Crystal, Symmetry, Method, S-wave velocity of the polycrystalline material [km s⁻¹], Elastic Debye temperature θ_D [K]
copper tantalum niobium antimonide Cu2TaNb3Sb6, "Fmm2, orthorhombic", PET-OMAD-S (machine-learned potential), 2.740, 338.5
Sb2Te2SeS, "P-1, triclinic", PBEsol, 1.405, 152.3
cadmium tantalum niobium oxide CdTaNbO6, "Cm, monoclinic", r2SCAN, 2.776, 389.0
Zn2CdMgSe2S2, "Cm, monoclinic", MACE-MPA-0 (machine-learned potential), 2.198, 253.5
Fe10SnPb intermetallic, "C2/m, monoclinic", MACE-MPA-0 (machine-learned potential), 2.642, 370.6
In4TeS3, "Pm, monoclinic", PBEsol, 1.876, 211.3
CdMg3SeTe3, "Amm2, orthorhombic", PET-OMAD-S+D3(BJ) (machine-learned potential), 1.488, 160.2
ZnHg2BeSeTe3, "Pm, monoclinic", PET-MAD-S 1.6 (machine-learned potential), 1.716, 186.8
In6GaP3Sb4, Cm, PET-MAD-S 1.6+D3(BJ) (machine-learned potential), 2.153, 232.2
Pt5Se3S, "P1, triclinic", PET-MAD-S 1.6 (machine-learned potential), 2.045, 258.9
Ti2MoCo2IrSi3, Pm, PET-OMat-S (machine-learned potential), 3.462, 484.2
Ta4Nb2V, P21/m, PET-OMat-S (machine-learned potential), 1.334, 173.5